(001) RhTiMg surface (P4/nmm, no. 129) / RPA, on RPBE's structures / adsorption energy of OH in the RPA: -1.30 eV / adsorption energy of O in the RPA: -1.58 eV / adsorption energy of O less that of OH in the RPA: -0.28 eV
Pt2Cu3 (R-3m), (0001) surface / RPA, on RPBE's structures / adsorption energy of OH in the RPA: -0.32 eV / adsorption energy of O in the RPA: 0.29 eV / adsorption energy of O less that of OH in the RPA: 0.61 eV
(0001) ZnTiZrN surface (P63mc, no. 186), sites: 1 / RPA, on RPBE's structures / adsorption energy of OH in the RPA: -2.55 eV
(01-12) Rh3La2Ge surface (R-3m, no. 166) / RPA, on RPBE's structures / adsorption energy of OH in the RPA: -1.19 eV / adsorption energy of O in the RPA: -1.48 eV / adsorption energy of O less that of OH in the RPA: -0.29 eV
(110) Heusler AlTiCu2 surface, sites: 1 / RPA, on RPBE's structures / adsorption energy of OH in the RPA: -1.32 eV
CaCuAs2 (Pnma), (100) surface, sites: 1 / RPA, on RPBE's structures / adsorption energy of OH in the RPA: -0.94 eV / adsorption energy of OOH in the RPA: 2.12 eV / adsorption energy of OH less that of OOH in the RPA: -3.06 eV
(0001) 1T-palladium ditelluride surface, sites: 1 / RPA, on RPBE's structures / adsorption energy of OH in the RPA: 0.99 eV / adsorption energy of OOH in the RPA: 4.27 eV / adsorption energy of OH less that of OOH in the RPA: -3.27 eV
(001) Bi2SnPd6 surface (I4mm, no. 107) / RPA, on RPBE's structures / adsorption energy of OH in the RPA: 0.99 eV / adsorption energy of O in the RPA: 2.03 eV / adsorption energy of O less that of OH in the RPA: 1.04 eV
YVO4 (yttrium orthovanadate) (I41/amd, no. 141), (110) surface plane, sites: 1 / RPA, on RPBE's structures / adsorption energy of OH in the RPA: 1.87 eV
(001) TlPdAs surface (C2/m, no. 12) / RPA, on RPBE's structures / adsorption energy of OH in the RPA: 0.43 eV / adsorption energy of O in the RPA: 0.91 eV / adsorption energy of O less that of OH in the RPA: 0.48 eV
NiTe (nickel(II) telluride) (R-3m, no. 166), (0001) surface plane / RPA, on RPBE's structures / adsorption energy of OH in the RPA: 1.23 eV
(001) PtMo surface (Pmma, no. 51), sites: 1 / RPA, on RPBE's structures / adsorption energy of OH in the RPA: -0.43 eV
(100) β-Bi2Rh surface / RPA, on RPBE's structures / adsorption energy of OH in the RPA: 0.99 eV / adsorption energy of O in the RPA: 2.04 eV / adsorption energy of O less that of OH in the RPA: 1.05 eV
(001) Pt2TiMg surface (P4/mmm, no. 123) / RPA, on RPBE's structures / adsorption energy of OH in the RPA: -1.55 eV / adsorption energy of O in the RPA: -1.65 eV / adsorption energy of O less that of OH in the RPA: -0.10 eV
Ag3CdIn (P21/m), (010) surface / RPA, on RPBE's structures (remark: relaxed again to a volume 9% larger than its try's) / adsorption energy of OH in the RPA: 0.13 eV
Cu2SnTe3 (Imm2), (101) surface, sites: 1 / RPA, on RPBE's structures (remark: relaxed again to a volume 9% larger than its try's) / adsorption energy of OH in the RPA: -0.11 eV / adsorption energy of OOH in the RPA: 3.26 eV / adsorption energy of OH less that of OOH in the RPA: -3.37 eV